First-principles data

CaCu5-type SrCu5 (P6/mmm, No. 191) | PET-OMAD-S (machine-learned potential) | lowest optical-branch frequency at the BZ center (negative for an imaginary mode) 74.79 1/cm